Crystal	Symmetry	Functional	Remark	Result
KTlO	C2/m, no. 12	HSE06 with spin–orbit coupling	-	undoped Seebeck coefficient (best conducting, 900 K) -776 μV/K; undoped Seebeck coefficient (second, 900 K) -409 μV/K; undoped Seebeck coefficient (third, 900 K) -620 μV/K
CaAgAs	P-62m	r²SCAN with spin–orbit coupling	The undoped crystal's own electrons and holes change the coefficient by 10 μV/K or more up to 10¹⁸ per cm³ at 300 K, up to 10¹⁹ at 600 K and up to 10¹⁹ at 900 K, and the second set's often at heavier doping and lower temperature too. Those values hang on the gap, and on giving electrons and holes the same relaxation time. r2SCAN usually makes a gap too narrow. HSE06 gives these bands a gap of 0.07 eV	undoped Seebeck coefficient (300 K) 37 μV/K; undoped Seebeck coefficient (600 K) 32 μV/K; undoped Seebeck coefficient (900 K) 26 μV/K
Cd3O2S	Cc, no. 9	r²SCAN with spin–orbit coupling	The undoped crystal's own electrons and holes change the coefficient by 10 μV/K or more up to 10¹⁹ per cm³ at 600 K and up to 10²⁰ at 900 K, and the second set's often at heavier doping and lower temperature too. Those values, of which some even have their sign reversed, hang on the gap, and on giving electrons and holes the same relaxation time. r2SCAN usually makes a gap too narrow. HSE06 gives these bands a gap of 1.14 eV	undoped Seebeck coefficient (300 K) -565 μV/K; undoped Seebeck coefficient (600 K) -291 μV/K; undoped Seebeck coefficient (900 K) -200 μV/K
Ag2HgSnTe2S2	Fmm2	r²SCAN with spin–orbit coupling	The undoped crystal's own electrons and holes change the coefficient by 10 μV/K or more up to 10¹⁹ per cm³ at 300 K, up to 10²⁰ at 600 K and up to 10²⁰ at 900 K, and the second set's often at heavier doping and lower temperature too. Those values, of which some even have their sign reversed, hang on the overlap, and on giving electrons and holes the same relaxation time. r2SCAN can close a real gap. HSE06 gives these bands a gap of 0.29 eV	undoped Seebeck coefficient (a, 300 K) 81 μV/K; undoped Seebeck coefficient (a, 600 K) 98 μV/K; undoped Seebeck coefficient (a, 900 K) 90 μV/K; undoped Seebeck coefficient (b, 300 K) -81 μV/K; undoped Seebeck coefficient (b, 600 K) -121 μV/K; undoped Seebeck coefficient (b, 900 K) -144 μV/K
LaAs2	P21/c, no. 14	HSE06 with spin–orbit coupling	-	undoped Seebeck coefficient (best conducting, 300 K) -99 μV/K; undoped Seebeck coefficient (best conducting, 600 K) -45 μV/K; undoped Seebeck coefficient (best conducting, 900 K) -27 μV/K; undoped Seebeck coefficient (second, 300 K) 260 μV/K; undoped Seebeck coefficient (second, 600 K) 98 μV/K; undoped Seebeck coefficient (second, 900 K) 30 μV/K
Ca3GaAs3	Pnma, no. 62	HSE06 with spin–orbit coupling	-	undoped Seebeck coefficient (a, 600 K) -255 μV/K; undoped Seebeck coefficient (a, 900 K) -170 μV/K; undoped Seebeck coefficient (b, 600 K) -470 μV/K; undoped Seebeck coefficient (b, 900 K) -404 μV/K; undoped Seebeck coefficient (c, 600 K) 670 μV/K; undoped Seebeck coefficient (c, 900 K) 496 μV/K
CaCd2P2	P-3m1, no. 164	HSE06 with spin–orbit coupling	-	undoped Seebeck coefficient (a, 900 K) -534 μV/K; undoped Seebeck coefficient (c, 900 K) -27 μV/K
ZrTi2Ni9	R-3m, no. 166	r²SCAN with spin–orbit coupling	The undoped crystal's own electrons and holes change the coefficient by 10 μV/K or more up to 10²¹ per cm³ at 300 K, up to 10²¹ at 600 K and up to 10²¹ at 900 K, and the second set's often at heavier doping and lower temperature too. Those values, of which some even have their sign reversed, hang on the overlap, and on giving electrons and holes the same relaxation time. HSE06 gives these bands no gap	undoped Seebeck coefficient (a, 300 K) -5 μV/K; undoped Seebeck coefficient (a, 600 K) 3 μV/K; undoped Seebeck coefficient (a, 900 K) 13 μV/K; undoped Seebeck coefficient (c, 300 K) -28 μV/K; undoped Seebeck coefficient (c, 600 K) -16 μV/K; undoped Seebeck coefficient (c, 900 K) 0 μV/K